Calculated properties

RPBE on rescaled r2SCAN geometries run on Ti (P63/mmc), vacancy-trapped argon, Ar atmosphere, P = 1 bar, vacancy fraction at its equilibrium value, no compounds assumed to form (remark: not checked against measurements) finished: log10 of the argon solubility (atoms per host atom) at 100 °C = -85.1, log10 of the argon solubility (atoms per host atom) at 400 °C = -49.4, log10 of the argon solubility (atoms per host atom) at 800 °C = -32.8